Simulation summary

* SrCaSn$_{2}$Te$_{4}$ [P2/m]: r2SCAN+rVV10 electron band mass 0.30 m_e